DFT results

| crystal | space group | case | method | remark | result |
|---|---|---|---|---|---|
| hexagonal Ru | P63/mmc | Al randomly substituted for Ru, concentration of 6.2 per 100 host sites | DFT (PBEsol) | - | density of states at the Fermi level 0.81 states/(eV atom) |
| Ta | Im-3m | randomly placed Al atoms on Ta sites, 6.0 per 100 lattice sites | r2SCAN on PBEsol geometries | - | density of states at the Fermi level 1.1 states/(eV atom) |
| tetragonal Pt2Si | I4/mmm | random distribution of platinum vacancies, 6.1 defects per 100 lattice sites, i.e. 9% of the Pt sublattice | r2SCAN on PBEsol geometries | even the perfect host changes shape in PBEsol, so it may not keep this structure | density of states at the Fermi level 0.28 states/(eV atom) |
| cubic W | Im-3m | substrate-free layer, 2.92 nm thick, parallel to the (110) plane, 13 monolayers | RPBE on rescaled r2SCAN geometries | - | density of states at the Fermi level 0.546 states/(eV atom) |
| orthorhombic TiSi2 | Fddd | substrate-free layer, 0.64 nm thick, parallel to the (001) plane, slab of 3 atomic planes plus an ordered array of 5.1 chlorine adatoms per nm² on the upper face, indexed with a shortest and c longest | PBEsol on rescaled r2SCAN geometries | - | electronic density of states D(EF) per atom of the conducting material 0.774 states/(eV atom) |
| orthorhombic NiSi | Pnma | random distribution of interstitial oxygen, concentration of 3.1 per 100 host sites | r2SCAN on PBEsol geometries | a cell changed shape, which a film might not allow | density of states at the Fermi level 0.26 states/(eV atom) |
| hexagonal Co | P63/mmc | freestanding [10-10]-oriented nanowire, 0.43 nm in diameter,, 6 atoms per unit cell | RPBE on rescaled PBEsol geometries | a lower magnetic state may have been missed | density of states at the Fermi level 1.21 states/(eV atom) |
| cubic RuAl | Pm-3m | substrate-free layer, 1.05 nm thick, parallel to the (110) plane, 5 atomic layers thick, top surface covered by an ordered hydrogen overlayer at 7.9 atoms nm⁻² | PBEsol on rescaled r2SCAN geometries | functionals differ widely on its moments | electronic density of states D(EF) per atom of the conducting material 0.830 states/(eV atom) |
| orthorhombic Al2Ti | Cmmm | chemical (antisite) disorder, S_LRO = 0.74, versus 1 for the ordered crystal and 0 for random site occupancy | DFT (PBEsol) | run without spin, though such a defect may be magnetic | density of states at the Fermi level 0.61 states/(eV atom); energy per atom relative to the perfect crystal 0.104 eV/atom |
| tetragonal Mo2N | I41/amd | substrate-free layer, 0.43 nm thick, parallel to the (100) plane, 2 monolayers | RPBE on rescaled r2SCAN geometries | - | density of states at the Fermi level 1.03 states/(eV atom) |
| tetragonal Al3Zr | I4/mmm | chemical (antisite) disorder, D0_23 structure, long-range order parameter S = 0.74 (1 = ordered, 0 = random) | DFT (PBEsol) | - | density of states at the Fermi level 0.41 states/(eV atom); energy per atom relative to the perfect crystal 0.150 eV/atom |
| Pd2Si | P-62m | randomly placed Si vacancies, 5.8 per 100 lattice sites, or 17% of the Si sites | DFT (PBEsol) | many defects may have changed form on relaxing; a cell changed shape, which a film might not allow | density of states at the Fermi level 0.36 states/(eV atom) |
| cubic RhSi | P213 | freestanding [100]-oriented nanowire, 1.15 nm in diameter,, 38-atom Rh19Si19 repeat unit | PBEsol + non-self-consistent spin-orbit coupling on rescaled r2SCAN geometries | - | density of states at the Fermi level 0.454 states/(eV atom) |
| cubic RhAl | Pm-3m | substrate-free layer, 0.63 nm thick, parallel to the (110) plane, 3 atomic layers thick, top surface covered by an ordered nitrogen overlayer at 8 atoms nm⁻² | r2SCAN meta-GGA | magnetic here, unlike the bulk, perhaps spuriously; functionals differ widely on its moments; the adsorbed layer is unstable against desorbing as molecules | electronic density of states D(EF) per atom of the conducting material 0.493 states/(eV atom) |
| tetragonal TaAs | I41md | substrate-free layer, 1.8 nm thick, parallel to the (112) plane, 16-atomic-layer slab, asymmetrically terminated, topmost layer Ta | r2SCAN meta-GGA | magnetic here, unlike the bulk, perhaps spuriously; functionals differ widely on its moments | density of states at the Fermi level 0.201 states/(eV atom) |
| FeSi2 | P4/mmm | randomly placed Fe vacancies, 6.2 per 100 lattice sites, or 19% of the Fe sites | LDA on PBEsol geometries | - | density of states at the Fermi level 0.28 states/(eV atom) |
| LiAl with an amorphous structure | - | melt-quench model | LDA on PBEsol geometries | a learned potential made the glass | N(EF) 0.29 states/(eV atom); energy above the Fd-3m crystal 0.115 eV/atom |
| cubic IrAl | Pm-3m | freestanding [110]-oriented nanowire, 0.57 nm in diameter,, 8-atom Al4Ir4 repeat unit | PBEsol on rescaled r2SCAN geometries | - | broadened density of states at the Fermi level (EF in the band gap) 0.0755 states/(eV atom) |
| cubic OsSi | Pm-3m | Os randomly substituted for Si, 6.1 defects per 100 lattice sites, i.e. 12% of the Si sublattice | DFT (PBEsol) | run without spin, though such a defect may be magnetic | density of states at the Fermi level 0.33 states/(eV atom) |
| tetragonal NbAs | I41md | substrate-free layer, 0.59 nm thick, parallel to the (001) plane, 4-atomic-layer slab, asymmetrically terminated, topmost layer Nb | RPBE on rescaled r2SCAN geometries | - | density of states at the Fermi level 0.589 states/(eV atom) |
| cubic CoSi | P213 | Si randomly substituted for Co, 6.2 defects per 100 lattice sites, i.e. 12% of the Co sublattice | LDA on PBEsol geometries | not fully relaxed | density of states at the Fermi level 0.45 states/(eV atom) |
| hexagonal MoP | P-6m2 | substrate-free layer, 1.68 nm thick, parallel to the (10-10) plane, 12-atomic-layer slab, asymmetrically terminated, topmost layer P | r2SCAN meta-GGA | - | density of states at the Fermi level 0.489 states/(eV atom) |
| cubic PtAl | P213 | substrate-free layer, 0.24 nm thick, parallel to the (100) plane, 2-atomic-layer slab, Al/Pt termination on both sides, each cut 0.92 Å above the adjacent Al/Pt layer | r2SCAN meta-GGA | - | density of states at the Fermi level 0.429 states/(eV atom) |
| TaN | P-6m2 | free-standing 1.27 nm thick (10-10) film, 10 atomic layers, unlike faces with the top one Ta-terminated | RPBE on rescaled r2SCAN geometries | a slightly lower magnetic state may exist | density of states at the Fermi level 0.369 states/(eV atom) |